AlBaIn3Te7 (space group #7); r2SCAN+rVV10; total magnetic moment per atom: 0.0 μB per atom